Simulation summary

LDA gives CaB6(110) surface in Pm-3m (11.7 Å film) (remark: doubtful: it includes the strain energy of another functional's geometry) a γ_surf of 3.23 J/m².
Stillinger-Weber (force field) predicts that a sheet of Mo2WS3Te3 has a mean in-plane stiffness (2D Young's modulus) of 80.69 N/m.
PBEsol predicts that the (11-20) surface of ZrNbCN in R3m (6.4 Å film) (remark: doubtful) has a density of states N(E) averaged over approximately E_F ± 0.2 eV of 0.428 states/eV per atom.
PBEsol gives the V_Al^0 defect in GaAlO3 in R32 (40-atom cell) a total magnetic moment per cell of 3 μ_B and a maximum local spin moment of 0.323 μ_B.
PBEsol predicts that ordered Sn0.125Si0.375Ge0.5 in P-43m has a heat of formation of 0.07 eV per atom.
r2SCAN+rVV10 predicts that BaTaS3 in P63/mmc (remark: doubtful) has a density of states N(E) averaged over approximately E_F ± 0.4 eV of 0.234 states/eV per atom.
PBE predicts that TiN(110) surface (5.9 Å film) has a density of states N(E) averaged over approximately E_F ± 0.2 eV of 0.490 states/eV per atom.
PBE gives Sr3ZrTi2O9 in P-3m1 a computed largest E_g near the Fermi energy of 2.314 eV and a computed energy separation between the highest filled and lowest empty states of 2.314 eV.
PBE+D3 gives an atomically thin sheet of ordered Sn0.5Ge0.5Se2 a computed largest E_g near the Fermi energy of 0.266 eV and a computed energy separation between the highest filled and lowest empty states of 0.266 eV.
PET-MAD-S 1.6 (machine-learned potential) gives the W_Mo^0 defect in Nb2W2Mo in I4/mmm (25-atom cell, from the pure elements) a defect formation energy of 0.21 eV.
SevenNet-l3i5 (machine-learned potential) gives orthorhombic MnP(001) surface in Pnma (11.7 Å film) a γ_surf of 1.67 J/m².
PBE gives Ga2NAs in P3m1 a heat of formation of -0.05 eV per atom.
PBEsol predicts that SrAgSeF(100) surface in P4/nmm (6.3 Å film) has an E_vac − E_VBM of 3.70 eV.
r2SCAN predicts that the B_O defect (4-fold site) in KNb4O5F in P4/mmm (1 in 15) has a unit-cell parameter a of 4.172 Å, a lattice parameter c of 8.417 Å, an average distance from the dopant site to its 4 nearest neighbors of 2.126 Å and a relative change in volume per atom of 1.028 %.
SevenNet-0 (machine-learned potential) gives P substituting for O (site 1 of 8) in SiO2 in P1 (1 in 16) a substitution energy E_sub of 5.37 eV.
SevenNet-0 (machine-learned potential) gives SiGe5N8 in R-3m a modulus of rigidity (Hill average) of 124.5 GPa, a polycrystalline Young's modulus (Hill) of 316.5 GPa, a maximum zone-centre vibrational frequency of the computational cell of 789.7 cm⁻¹ and a ΔE_mix vs. Fd-3m Ge3N4 and Fd-3m Si3N4 of 9.646 meV atom⁻¹.
PBE predicts that Na2NbSbO6 in R3 has a bulk modulus of 74 GPa.
PBE predicts that Cs3Ba in Fm-3m (remark: doubtful: the cell and its end members may not have kept one structure) has an enthalpy of mixing ΔH_mix with respect to pure Im-3m barium and Im-3m cesium of 155.8 meV atom⁻¹.
PBE predicts that the V_Ru^0 defect in L21 NbRu2Al (32-atom cell, from the pure elements) has a defect formation energy of 2.52 eV.
PET-OMat-S (machine-learned potential) predicts that Ga3As2Sb in Imm2 has an average volume per atom of 25.8 Å3/atom.
PBEsol predicts that InGa3Al4O12 in R3 has a CBM effective mass of 0.32 m_e.
LDA gives RuPd4AlI2 in I4/mmm (remark: doubtful: it includes the strain energy of another functional's geometry) a heat of formation of -0.40 eV per atom.
PBE gives tetragonal HfO2 (under +0.75% of biaxial strain in the (001) plane) a unit-cell parameter a of 3.616 Å and a lattice parameter c of 5.214 Å.
PBE+D3(BJ) gives a sheet of ZnCd3Se4 in I-42m (3 layers) a conduction band minimum below the vacuum level of 4.64 eV.